DFT results

Calculations on VW14Mo (Cmmm) with r²SCAN yield a ⟨V_Bader⟩(V) of 10.2 Å^3, a ⟨V_Bader⟩(W) of 16.2 Å^3 and a ⟨V_Bader⟩(Mo) of 14.9 Å^3. Calculations on Cr2CaAs2 (I4/mmm) with r²SCAN yield a ⟨V_Bader⟩(Ca) of 14.4 Å^3, a ⟨V_Bader⟩(Cr) of 13.6 Å^3 and a ⟨V_Bader⟩(As) of 27.8 Å^3. With r²SCAN, we obtain for NiFeTa4 (P4/mcc) a ⟨V_Bader⟩(Ta) of 16.2 Å^3, a ⟨V_Bader⟩(Fe) of 14.3 Å^3 and a ⟨V_Bader⟩(Ni) of 14.3 Å^3. Calculations on Ru2NbSc (P4/mmm) with r²SCAN yield a ⟨V_Bader⟩(Sc) of 9.4 Å^3, a ⟨V_Bader⟩(Nb) of 13.8 Å^3 and a ⟨V_Bader⟩(Ru) of 20.2 Å^3. With r²SCAN, we obtain for Ti3NbSn2N2 (P3m1) a ⟨V_Bader⟩(Ti) of 10.0 Å^3, a ⟨V_Bader⟩(Nb) of 14.4 Å^3, a ⟨V_Bader⟩(Sn) of 25.2 Å^3 and a ⟨V_Bader⟩(N) of 11.6 Å^3. Calculations on Pd2NiAs4 (C2/m) with r²SCAN yield a ⟨V_Bader⟩(Ni) of 11.1 Å^3, a ⟨V_Bader⟩(Pd) of 16.7 Å^3 and a ⟨V_Bader⟩(As) of 18.2 Å^3. With r²SCAN, we obtain for Sr2In7Sn (P-4m2) a ⟨V_Bader⟩(Sr) of 23.4 Å^3, a ⟨V_Bader⟩(In) of 31.0 Å^3 and a ⟨V_Bader⟩(Sn) of 33.5 Å^3. With r2SCAN+rVV10, we obtain for LaPbRbCl6 (P-31c) a ⟨V_Bader⟩(Rb) of 29.1 Å^3, a ⟨V_Bader⟩(Pb) of 24.4 Å^3, a ⟨V_Bader⟩(La) of 21.0 Å^3 and a ⟨V_Bader⟩(Cl) of 37.7 Å^3. Calculations on Sr2Ca3Mg2 (Cmmm) with r²SCAN yield a ⟨V_Bader⟩(Sr) of 38.0 Å^3, a ⟨V_Bader⟩(Ca) of 29.2 Å^3 and a ⟨V_Bader⟩(Mg) of 59.5 Å^3. With r²SCAN, we obtain for Zr2MoGa (P4/mmm) a ⟨V_Bader⟩(Zr) of 15.3 Å^3, a ⟨V_Bader⟩(Mo) of 22.8 Å^3 and a ⟨V_Bader⟩(Ga) of 21.1 Å^3. Calculations on face-centered cubic yttrium with r²SCAN yield a ⟨V_Bader⟩(Y) of 31.4 Å^3. Calculations on B11 AgTi with r²SCAN yield a ⟨V_Bader⟩(Ti) of 13.8 Å^3 and a ⟨V_Bader⟩(Ag) of 19.9 Å^3. Calculations on Ga2Zr5Si (I4/mcm) with r²SCAN yield a ⟨V_Bader⟩(Zr) of 17.7 Å^3, a ⟨V_Bader⟩(Ga) of 22.4 Å^3 and a ⟨V_Bader⟩(Si) of 26.9 Å^3. Calculations on Ca2Pt4Ge3As (P-4m2) with r²SCAN yield a ⟨V_Bader⟩(Ca) of 13.7 Å^3, a ⟨V_Bader⟩(Pt) of 24.0 Å^3, a ⟨V_Bader⟩(Ge) of 16.2 Å^3 and a ⟨V_Bader⟩(As) of 18.3 Å^3. With r²SCAN, we obtain for YHfNi2P2 (P63/mmc) a ⟨V_Bader⟩(Y) of 14.6 Å^3, a ⟨V_Bader⟩(Hf) of 13.0 Å^3, a ⟨V_Bader⟩(Ni) of 14.3 Å^3 and a ⟨V_Bader⟩(P) of 18.7 Å^3. Calculations on In2ScY4 (R-3m) with r²SCAN yield a ⟨V_Bader⟩(Y) of 22.7 Å^3, a ⟨V_Bader⟩(Sc) of 18.0 Å^3 and a ⟨V_Bader⟩(In) of 45.8 Å^3.